Calculated properties

PbCdZn6Se8 (space group P-42m), neutral vacancy on the Zn sublattice (site 2 of 3), calculated in a cell of 32 atoms / DFT-HSE06 (remark: doubtful: the run may have ended in a false, metastable or unconverged electronic or spin state) / calculated max. energy gap near EF: 1.076 eV / calculated highest occupied to lowest unoccupied eigenvalue gap: 0.000 eV
La2AgCu4Ge3 (space group P-4m2), Zn substituting for Ge (4-fold site), 1 in 12 / DFT-r2SCAN / electronic density of states near the Fermi level (within about 0.4 eV): 0.386 states/eV per atom
Cd2HgS2Te(100) (space group I-4m2), 8.6 Å thick film / sX-LDA / ionization potential: 5.84 eV
Nb4MoCN4 (space group P3m1), neutral Nb antisite on the Mo site, 40-atom supercell, elemental reference states / DFT-HSE06 (remark: doubtful: it includes the strain energy of another functional's geometry) / energy of formation: -0.99 eV
Mg2Rh2Si (space group P4/mbm), neutral interstitial C, 40-atom supercell, elemental reference states / DFT-PBEsol / energy of formation: 1.79 eV
LiAgGa2S4 (space group I-4), Au-for-Ag substitution, site fraction 1/4 / DFT-HSE06 (remark: doubtful: it includes the strain energy of another functional's geometry) / ΔE_sub: 0.69 eV
LuGaC (space group P21/m) / PET-MAD-S 1.6 (machine-learned potential) / atomic volume: 14.8 Å^3/atom
Sn2AsTe (space group P-3m1), neutral Sn-on-As antisite (site 1 of 2), 36-atom cell / DFT-HSE06 / electronic density of states near the Fermi level (within about 0.4 eV): 0.362 states/eV per atom
ScPd4Au5(001) (space group P-1), 12.1 Å thick film / WC (remark: doubtful: it includes the strain energy of another functional's geometry) / surface energy σ: 1.61 J/m^2
wolframite nickel tungstate(010), 16.9 Å thick film / HLE16 (remark: not the ground state) / electron affinity: 9.12 eV
Pb3Mn3P2TeO14 (space group P321), neutral O vacancy (site 1 of 3), 46-atom cell / DFT-HSE06 (remark: not the ground state) / calculated max. energy gap near EF: 3.550 eV / calculated highest occupied to lowest unoccupied eigenvalue gap: 3.550 eV / net spin magnetisation per cell: 30 μB / maximum local spin moment: 4.286 μB
ScHfP2 (space group R-3m), (11-20) surface, 12.9 Å film / DFT-PBEsol / surface energy σ: 1.79 J/m^2